Simulation summary

| Compound | Symmetry | Case | Method | Result |
|---|---|---|---|---|
| AcCuOTe | P4/nmm | - | r2SCAN | V/N 21.8 Å³/atom |
| Al$_2$As$_2$BP | I$\bar{4}$m2 | - | LDA | elastic modulus C$_{33}$ 175.2 GPa; elastic modulus C$_{44}$ 66.75 GPa; ν$_H$ 0.258; empirically estimated Vickers hardness 8.435 GPa; polycrystalline longitudinal sound velocity 6.814 km/s; polycrystalline transverse sound velocity 3.894 km/s |
| AlAuSSe | P2 | - | PBEsol | V/N 19.9 Å³/atom |
| InScSe$_2$ | P6$_3$/mmc | (0001) plane strained biaxially by -2% | PET-OMat-S (machine-learned potential) | V/N 25.1 Å³/atom |
| Lu$_3$Ni$_2$O$_6$ | I4/mmm | using the La$_3$Ni$_2$O$_6$ cell parameters | PBEsol+DMFT | maximum long-time d-shell magnetic moment in the paramagnetic phase 0.495 Bohr magnetons; largest instantaneous d-shell magnetic moment 1.096 Bohr magnetons; quasi-particle mass in units of the bare band mass 2.642 |
| ordered Ge$_{0.125}$Si$_{0.875}$ | P$\bar{4}$m2 | [001] axis strained uniaxially by -4.5% | GFN1-xTB (tight binding) | V/N 21.9 Å³/atom |
| Ti2MoAl | Ama2 | - | r2SCAN+SOC | formation energy per atom -0.27 eV per atom |
| GaLaPdY | Amm2 | - | r2SCAN+SOC | formation energy per atom -0.75 eV per atom |